Q: What does DFT-HSE06 give for La on Si's site with added H near the interface of nitrided SiO2 on the polar faces of 4H-SiC (2.9 Å into the 4H-SiC from interface 1, the Si face, (0001), of 4H-SiC against nitrided SiO2) (remark: one site in one model; one charge is only metastable; not checked against measurements)?
A: The Fermi level above the 4H-SiC VBM at which charge states -1 and -2 have equal formation energy is 3.18 eV.

Task: estimate the DFT-r2SCAN result for a vacant C site near the interface of Al<sub>2</sub>O<sub>3</sub> on 4H-SiC(0001) (5.9 Å into the 4H-SiC from interface 2, the C face, (000-1), of 4H-SiC against Al2O3, at a site bonded to 4 Si) (remark: one site in one model; the same calculation in HSE06 missed its lab check).
Answer: Fermi level above the 4H-SiC VBM at which charge states +2 and +1 have equal formation energy 1.15 eV, Fermi level above the 4H-SiC VBM at which charge states +1 and 0 have equal formation energy 1.39 eV and Fermi level above the 4H-SiC VBM at which charge states 0 and -2 have equal formation energy 2.37 eV